MgAg$_{2}$SiSe$_{4}$ (I$\bar{4}$2m) was studied in vdW-DF-cx, where its formation energy from the elements equals -0.44 eV per atom.

Sr$_{2}$ScNbO$_{6}$ (Fm$\bar{3}$m) (in the Ba$_{2}$ScNbO$_{6}$ lattice) was studied in RS-DDH, where its calculated minimum vertical band gap equals 4.744 eV.